Calculated properties

PBEsol ΔSCF on HSE06 geometries gives a Si atom (bonded to 4 Si at 2.35 to 2.36 Å; 8.8 Å into the Si from the interface) in a stack of Si(001) with an overlayer of SiO2 (remark: atoms' shifts narrowly missed their lab check; one small model of the interface; the frozen core made Si's shifts 12% too large in test molecules) a Si 2p BE shift (reference: mean Si⁰ peak position inside the Si layer) of 0.00 eV, an initial-state shift ΔE_B of the Si 2p level relative to its mean in the interior of the silicon of 0.00 eV and a final-state (relaxation) component of the Si 2p chemical shift referenced to the mean peak position inside the silicon of 0.00 eV.
PBEsol ΔSCF on HSE06 geometries gives a Si atom (bonded to 1 O at 1.61 Å and 3 C at 1.84 to 1.98 Å; 2.2 Å from the defect's centre; 0.2 Å into the 4H-SiC from the interface at the C face (000-1) of 4H-SiC) at interstitial C (charge +2; 2.3 Å into the 4H-SiC from the interface at the C face (000-1) of 4H-SiC) in a stack of SiO2 on the polar faces of 4H-SiC (remark: atoms' shifts narrowly missed their lab check; one small model of the interface; the frozen core made Si's shifts 12% too large in test molecules) a Si 2p BE shift vs. the same atom without the defect of 2.02 eV, a Si 2p ΔBE, initial-state part (with defect minus without, same atom) of 1.92 eV and a final-state term of ΔE_B(Si 2p) relative to the same atom in the defect-free model of 0.10 eV.
r2SCAN ΔSCF predicts that a pair made of a substitutional N dopant and the vacancy in Si (charge +1, atom: Si with 1 N at 1.84 Å and 3 Si at 2.37 to 2.42 Å, 1.8 Å from the defect) (remark: such values missed their lab check; one k-point can split like atoms by about 0.3 eV; the frozen core may make Si's shifts 10 to 20% too large) has a ΔE_B(Si 2p) relative to the perfect crystal of 1.13 eV, an initial-state contribution to the Si 2p core-level shift relative to the perfect crystal of 1.03 eV and a final-state contribution to the Si 2p core-level shift relative to the perfect crystal of 0.10 eV.
r2SCAN ΔSCF on HSE06 geometries predicts that a Si atom (bonded to 1 P at 2.27 Å and 3 Si at 2.32 to 2.35 Å; bonded to the added P; 2.0 Å into the Si from the Si/SiO2 interface at the channel's upper face) at a Si dangling bond (backed by two Si and one O) with P in place of the Si (charge 0; 0.5 Å into the Si from the Si/SiO2 interface at the channel's upper face) in a stack of HfO2/SiO2 on Si(001) (remark: atoms' shifts narrowly missed their lab check; one small model of the interface; the frozen core made Si's shifts 12% too large in test molecules) has a Si 2p BE shift vs. the same atom without the defect of 0.32 eV.
HSE06 ΔSCF on r2SCAN geometries gives interstitial H next to interstitial O in beta-Si3N4 (P63/m) (charge +1, atom: Si with 4 N at 1.69 to 1.89 Å, 2.4 Å from the defect) (remark: such values missed their lab check; the frozen core may make Si's shifts 10 to 20% too large) a ΔE_B(Si 2p) relative to the perfect crystal of 1.07 eV.
PBEsol ΔSCF on r2SCAN geometries gives a pair made of Si-site B and a C vacancy in 4H-SiC (P6_3mc) (4H polytype, charge +1, on the C site with 4 Si at 1.88 to 1.90 Å and the Si site with 4 C at 1.89 to 1.90 Å, atom: Si with 3 C at 1.86 to 1.87 Å, 1.9 Å from the defect) (remark: such values missed their lab check; the frozen core may make Si's shifts 10 to 20% too large) a Si 2p core-level shift relative to the same site in the perfect crystal of 0.49 eV and a Si 2p binding energy minus its site-averaged value in the defect-free lattice of 0.47 eV.
PBEsol ΔSCF on HSE06 geometries predicts that a Si atom (bonded to 3 O at 1.63 to 1.65 Å and 1 Si at 2.47 Å; 1.4 Å from the defect's centre; 5.9 Å into the amorphous SiO2 from the interface) at an O vacancy (charge 0; 5.6 Å into the amorphous SiO2 from the interface) in a stack of SiO2 on Si0.75Ge0.25(001) pseudomorphic to Si (remark: atoms' shifts narrowly missed their lab check; one small model of the interface; the alloy is an ordered stand-in; the frozen core made Si's shifts 12% too large in test molecules; includes this model's interface dipole) has an E_B(Si 2p) − ⟨E_B⟩(Si 2p inside defect-free Si0.75Ge0.25) of 3.33 eV, an initial-state term of the Si 2p XPS chemical shift, measured from the mean peak position within the Si0.75Ge0.25 layer of the defect-free model of 1.45 eV and a screening contribution to the Si 2p core-level shift, referenced to the average inside the Si0.75Ge0.25 without the defect of 1.88 eV.